First-principles data

Crystal & Symmetry & Theory & Result \\
\hline
PuTh$_2$K$_2$Te$_6$ & C2/m & r2SCAN+rVV10 & first-neighbor distance r(Th–Te) 3.14 Å; first-neighbor distance r(Pu–Te) 3.20 Å; first-neighbor distance r(K–Te) 3.49 Å \\
C2H10AlB5N2O10 & Pc & r2SCAN+rVV10 & first-neighbor distance r(N–H) 1.03 Å; first-neighbor distance r(H–C) 1.09 Å; first-neighbor distance r(B–O) 1.35 Å; first-neighbor distance r(Al–O) 1.72 Å \\
RuV$_{15}$ & Pm$\bar{3}$m & r2SCAN meta-GGA & nearest-neighbour spacing d(V–V) 2.58 Å; first-neighbor distance r(V–Ru) 2.59 Å \\
Rb2TlCl3 & Immm & r2SCAN+rVV10 & first-neighbor distance r(Tl–Cl) 3.21 Å; first-neighbor distance r(Rb–Cl) 3.24 Å \\
EuSr$_2$Te$_3$ & P$\bar{3}$m1 & r2SCAN+rVV10 & first-neighbor distance r(Eu–Te) 3.28 Å; first-neighbor distance r(Sr–Te) 3.32 Å \\
Ta2Mo13 & P-1 & r2SCAN meta-GGA & nearest-neighbour spacing d(Mo–Mo) 2.70 Å; first-neighbor distance r(Ta–Mo) 2.76 Å \\
In$_3$PtLi$_3$O$_8$ & R$\bar{3}$m & r2SCAN meta-GGA & first-neighbor distance r(Pt–O) 2.03 Å; first-neighbor distance r(In–O) 2.17 Å; first-neighbor distance r(Li–O) 2.22 Å \\
CuCoSc$_2$ & P4/mmm & r2SCAN meta-GGA & first-neighbor distance r(Sc–Co) 2.72 Å; first-neighbor distance r(Sc–Cu) 2.81 Å \\
Sc$_3$PuB$_4$O$_{12}$ & C2 & r2SCAN meta-GGA & first-neighbor distance r(B–O) 1.37 Å; first-neighbor distance r(Sc–O) 2.06 Å; first-neighbor distance r(Pu–O) 2.39 Å \\
SnGa$_3$Pt$_2$Ca$_2$ & Cm & r2SCAN meta-GGA & first-neighbor distance r(Pt–Ga) 2.60 Å; first-neighbor distance r(Pt–Sn) 2.72 Å; first-neighbor distance r(Ca–Pt) 2.91 Å \\
SnPt$_{14}$Pd & Amm2 & r2SCAN meta-GGA & nearest-neighbour spacing d(Pt–Pt) 2.76 Å; first-neighbor distance r(Pd–Sn) 2.77 Å \\
Y$_2$CeNa$_3$Se$_6$ & C2/m & r2SCAN+rVV10 & first-neighbor distance r(Y–Se) 2.87 Å; first-neighbor distance r(Ce–Se) 2.96 Å; first-neighbor distance r(Na–Se) 2.96 Å \\
NiMg$_{11}$Y & C2/m & r2SCAN meta-GGA & first-neighbor distance r(Mg–Ni) 2.76 Å; nearest-neighbour spacing d(Mg–Mg) 2.83 Å; first-neighbor distance r(Y–Mg) 3.48 Å \\
Pd$_2$FeLa$_6$ & P2$_1$/c & r2SCAN meta-GGA & first-neighbor distance r(La–Fe) 2.60 Å; first-neighbor distance r(La–Pd) 2.98 Å \\
RbMgAsO$_4$·6H$_2$O & Pmn2$_1$ & r2SCAN+rVV10 & first-neighbor distance r(H–O) 0.97 Å; first-neighbor distance r(As–O) 1.68 Å; first-neighbor distance r(Mg–O) 2.05 Å; first-neighbor distance r(Rb–O) 2.90 Å \\
Ga$_3$PdBa$_2$Ge$_4$ & P$\bar{4}$m2 & r2SCAN meta-GGA & first-neighbor distance r(Ga–Ge) 2.62 Å; first-neighbor distance r(Pd–Ge) 2.64 Å; first-neighbor distance r(Ba–Pd) 3.46 Å \\
SnNi$_{12}$Sb$_3$ & P4/mmm & r2SCAN meta-GGA & first-neighbor distance r(Ni–Sb) 2.59 Å; nearest-neighbour spacing d(Ni–Ni) 2.60 Å; first-neighbor distance r(Ni–Sn) 2.61 Å \\
LaPdGa4 & Cmcm & r2SCAN meta-GGA & first-neighbor distance r(Pd–Ga) 2.44 Å; nearest-neighbour spacing d(Ga–Ga) 2.61 Å; first-neighbor distance r(La–Ga) 2.96 Å \\
AgSbAsO$_6$ & C2/c & r2SCAN meta-GGA & first-neighbor distance r(As–O) 1.81 Å; first-neighbor distance r(Sb–O) 1.96 Å; first-neighbor distance r(Ag–O) 2.17 Å \\
PdNbTa$_2$ & P4/mmm & r2SCAN meta-GGA & first-neighbor distance r(Ta–Nb) 2.80 Å; first-neighbor distance r(Ta–Pd) 2.84 Å \\
YLi$_2$RbBr$_6$ & R3 & r2SCAN+rVV10 & first-neighbor distance r(Li–Br) 2.66 Å; first-neighbor distance r(Y–Br) 2.80 Å; first-neighbor distance r(Rb–Br) 3.24 Å \\
NdMnSi & P4/nmm & r2SCAN meta-GGA & first-neighbor distance r(Mn–Si) 2.57 Å; first-neighbor distance r(Nd–Si) 3.08 Å \\
AlGaY$_4$O & Cmcm & r2SCAN meta-GGA & first-neighbor distance r(Y–O) 2.28 Å; first-neighbor distance r(Y–Ga) 3.01 Å; first-neighbor distance r(Y–Al) 3.09 Å \\
MoTlCs$_2$F$_6$ & Fm$\bar{3}$m & r2SCAN+U & first-neighbor distance r(Mo–F) 2.07 Å; first-neighbor distance r(Tl–F) 2.65 Å; first-neighbor distance r(Cs–F) 3.34 Å \\